α-quartz SiO₂(101̄0) with a vicinal silanol density of 7.6 nm⁻², band of the bend of OH bonded to Hf and Si (the lower in wavenumber of 2 such; one mode per cell) at the reacting site after the step O-H* + HfCl4 → O-HfCl3* + HCl, 1.3 nm² cell by rev-vdW-DF2 (remark: such values missed their lab check in r2SCAN+rVV10; the product may have lower forms) => ω_harm 972 cm⁻¹
monoclinic HfO2 [P21/c], Lu on Hf's site next to interstitial Cu, charge +1, spin 1/2, about C1 symmetry, nucleus: O with 1 Cu at 1.91 Å, 2 Hf at 2.11 to 2.18 Å and 1 Lu at 2.25 Å, 1.91 Å from the atom with the most spin by HSE06 => Fermi contact hyperfine coupling a_iso of ¹⁷O -39.5 MHz, A_dip(¹⁷O) (A∥ = A_iso + 2A_dip) -16.4 MHz, ¹⁷O quadrupole coupling constant -3.76 MHz, quadrupolar asymmetry parameter η_Q 0.51, Voronoi atomic spin population ρ 0.091 electrons, PAW-sphere s spin population of the atom 0.005 electrons